Calculated properties

hafnium zirconate (HfZrO4) (Pc), C dopant on an O site neighboring a Ga dopant on a Hf site, polar orthorhombic phase, Hf and Zr in alternate (001) planes, charge +3, on the O site with 2 Zr at 2.04 to 2.16 Å and 1 Hf at 2.13 Å | DFT-r2SCAN (remark: such values missed their lab check, which had only other elements) | initial-state Zr 3d core-level shift ΔEB with respect to the perfect crystal for the atom at 3.2 Å from the defect centre 0.40 eV | initial-state Zr 3d core-level shift ΔEB with respect to the perfect crystal for the atom at 3.3 Å from the defect centre 0.77 eV | initial-state Hf 4f core-level shift ΔEB with respect to the perfect crystal for the atom at 3.8 Å from the defect centre 0.44 eV | initial-state Zr 3d core-level shift ΔEB with respect to the perfect crystal for the atom at 3.9 Å from the defect centre 0.42 eV